crystal  symmetry  case  method  defect formation enthalpy ΔH_f [eV]
Ga4Au3PdY2  P-4m2  neutral Pd self-interstitial, 30-atom supercell, referenced to the pure elements  r²SCAN  0.59
ZnRh2Mg  P4/mmm  neutral Mg-on-Zn antisite, 32-atom supercell, referenced to the pure elements  r²SCAN+SOC  -0.03